Computed values

When AuBaSi$_2$Ge (I4mm, tetragonal) is calculated with SevenNet-0 (machine-learned potential), the enthalpy of formation is -0.4 eV atom⁻¹.
When Rh$_2$RuZrB (P4/mmm, tetragonal) is calculated with RPA@r2SCAN, the enthalpy of formation is -0.6 eV atom⁻¹.
We ran r2SCAN+rVV10 on Zn2HfTiO6 (R3) and found that its enthalpy of formation is -2.8 eV atom⁻¹.
When Ga4C2SSe (I-4) is calculated with PET-OMAD-S (machine-learned potential), the enthalpy of formation is -0.1 eV atom⁻¹.
We ran r2SCAN+rVV10 on Co$_2$MoW$_2$Ta (Fmm2, orthorhombic) and found that its enthalpy of formation is 0.0 eV atom⁻¹.
We ran rSCAN on AuCa$_2$P (R3m, rhombohedral) (remark: doubtful: it includes the strain energy of another functional's geometry) and found that its enthalpy of formation is -1.0 eV atom⁻¹.
When MgSn2S2Se (Immm) is calculated with AM05, the enthalpy of formation is -0.6 eV atom⁻¹.
We ran DFT-PBEsol on AlGa$_3$N$_2$P$_2$ (Cmm2, orthorhombic) and found that its enthalpy of formation is -0.4 eV atom⁻¹.
We ran SCAN on RuWHfC (P$\bar{6}$m2, hexagonal) and found that its enthalpy of formation is -0.3 eV atom⁻¹.
We ran rVV10 on MgGeSe2 (P63mc) and found that its enthalpy of formation is -0.7 eV atom⁻¹.
When InMg$_3$N$_3$ (P4/mmm, tetragonal) is calculated with DFT (r2SCAN) (remark: doubtful), the enthalpy of formation is -0.4 eV atom⁻¹.
When Ti$_3$Ge (Pm$\bar{3}$m, cubic) is calculated with DFT (LDA) (remark: doubtful: it includes the strain energy of another functional's geometry), the enthalpy of formation is -0.4 eV atom⁻¹.
When Al$_3$GaIn$_4$Sb$_8$ (I$\bar{4}$m2, tetragonal) is calculated with DFT (LDA) (remark: doubtful: it includes the strain energy of another functional's geometry), the enthalpy of formation is -0.1 eV atom⁻¹.
We ran PET-OMat-S (machine-learned potential) on Al$_2$AgLiS$_4$ (I$\bar{4}$2m, tetragonal) and found that its enthalpy of formation is -1.0 eV atom⁻¹.
We ran DFT (r2SCAN) on MgO$_2$ (Pa$\bar{3}$, cubic) and found that its enthalpy of formation is -1.9 eV atom⁻¹. Measurements on MgO2 (Pa-3) find a formation enthalpy of -148.9 kcal/mol (298 K).
We ran rev-vdW-DF2 on AgCNS (R3m, rhombohedral) and found that its enthalpy of formation is 0.2 eV atom⁻¹. In the lab, AgCNS (thiocyanate, C2/c) shows a formation enthalpy of 21 kcal/mol (298 K).
We ran WC on HfNiP (P-6m2) and found that its enthalpy of formation is -1.2 eV atom⁻¹.
When V$_2$ZrTiN$_4$ (P3m1, trigonal) is calculated with TPSS, the enthalpy of formation is -1.3 eV atom⁻¹.
We ran rSCAN on ordered Hf$_{0.25}$Ti$_{0.75}$N (Pmm2, orthorhombic) (remark: doubtful: it includes the strain energy of another functional's geometry) and found that its enthalpy of formation is -1.9 eV atom⁻¹.
When Na$_2$AsPS$_4$ (P1, triclinic) is calculated with PET-OMat-S (machine-learned potential), the enthalpy of formation is -0.6 eV atom⁻¹.
We ran PET-MAD-S 1.6+D3(BJ) (machine-learned potential) on AuAgRb$_2$Se$_2$ (P$\bar{6}$m2, hexagonal) and found that its enthalpy of formation is -0.8 eV atom⁻¹.
When NbTaHf$_2$C$_4$ (Cmmm, orthorhombic) is calculated with PET-OMat-S (machine-learned potential), the enthalpy of formation is -0.8 eV atom⁻¹.
When YScHf (I4mm) is calculated with optB88-vdW, the enthalpy of formation is 0.1 eV atom⁻¹.
When W$_2$SO$_5$ (P4mm, tetragonal) is calculated with DFT (r2SCAN), the enthalpy of formation is -1.9 eV atom⁻¹.
When NbHfN$_2$ (Pmm2, orthorhombic) is calculated with PET-MAD-S 1.6 (machine-learned potential), the enthalpy of formation is -1.5 eV atom⁻¹.
We ran DFT-PBEsol on CuCoBaP$_2$ (I$\bar{4}$m2, tetragonal) and found that its enthalpy of formation is -0.7 eV atom⁻¹.
When SrAgI2Br (C2) is calculated with PBEsol+D3(BJ), the enthalpy of formation is -1.5 eV atom⁻¹.
We ran DFT (LDA) on CaGe3S4 (Pm) and found that its enthalpy of formation is -0.8 eV atom⁻¹.
We ran DFT-PBEsol on NbBe$_2$ (P6/mmm, hexagonal) and found that its enthalpy of formation is -0.2 eV atom⁻¹. When NbBe2 (Fd-3m) is measured, the formation enthalpy is -61.09 kJ/mol (298.15 K).
When Al$_3$CuNiRh (Amm2, orthorhombic) is calculated with r2SCAN+rVV10, the enthalpy of formation is -0.5 eV atom⁻¹.
We ran RPA@r2SCAN on VMoN (P3m1, trigonal) and found that its enthalpy of formation is -0.5 eV atom⁻¹.
We ran hybrid DFT (HSE06) on GaAl$_2$BAs$_4$ (Pmm2, orthorhombic) and found that its enthalpy of formation is -0.3 eV atom⁻¹.